Mg₂NiN₂ in Fmmm, #69 was studied in DFT (r2SCAN), where its ρ_calc equals 3.963 g/cm^3, its average distance from each atom to its closest neighbor equals 1.925 Å, its a-axis lattice constant equals 4.408 Å, its length of lattice vector b equals 4.409 Å, its unit-cell parameter c equals 11.67 Å and its Mg-site bond length averaged over the 5 nearest neighbours equals 2.202 Å.
Within DFT (r2SCAN), LAO in R-3, #148 is found to have a ρ_calc of 5.696 g/cm^3, an average distance from each atom to its closest neighbor of 1.998 Å, an a-axis lattice constant of 5.300 Å, a unit-cell parameter c of 15.38 Å and an Al-site bond length averaged over the 6 nearest neighbours of 1.952 Å. Experiment gives LaAlO3 (rhombohedral perovskite, R-3c) a density of 6.51 g/cm³.
Within hybrid DFT (HSE06), Ba2CoZnO2Se2 in P3m1 (remark: not the ground state) is found to have a ρ_calc of 5.315 g/cm^3, an average distance from each atom to its closest neighbor of 2.212 Å, an a-axis lattice constant of 4.174 Å, a unit-cell parameter c of 12.20 Å and a Ba-site bond length averaged over the 3 nearest neighbours of 2.544 Å.
L21 Ni₂MgSb was studied in DFT (r2SCAN), where its ρ_calc equals 7.666 g/cm^3, its average distance from each atom to its closest neighbor equals 2.646 Å, its a-axis lattice constant equals 6.111 Å and its Mg-site bond length averaged over the 8 nearest neighbours equals 2.646 Å. Experimentally, it has a = 6.05 Å (L2_1).